First-principles data

Formula; Space group; Case; Functional; PBEsol+U+V max. site moment [Bohr magnetons]
Bi4Mn2Fe2O11; P1; element: Mn; PBEsol+U+V (U and V by linear response); 4.05
Rb3CoF6; C2/m; element: Co; PBEsol+U+V (U and V by linear response); 3.05
cobalt(II) metasilicate; #148; -; PBEsol+U+V (U and V by linear response); 2.57
CuFe2NaO4; #164; element: Fe; PBEsol+U+V (U and V by linear response); 3.95
Cl7Co2W; #13; element: W; PBEsol+U+V (U and V by linear response); 2.68
Co3H2O10P2; #2; element: Co; PBEsol+U+V (U and V by linear response); 2.59
zircon-type yttrium chromate(V); -; element: Cr; PBEsol+U+V (U and V by linear response); 0.83
Ca2F12Ni3; #148; element: Ni; PBEsol+U+V (U and V by linear response); 1.73
RbAgMn3Se4; P2; element: Mn; PBEsol+U+V (U and V by linear response); 4.40
Cs2Mn5O9; #164; element: Mn; PBEsol+U+V (U and V by linear response); 3.87
Br10Fe2Hf; #12; element: Fe; PBEsol+U+V (U and V by linear response); 3.93
CoFeO2(OH)2; P21/c; element: Fe; PBEsol+U+V (U and V by linear response); 3.88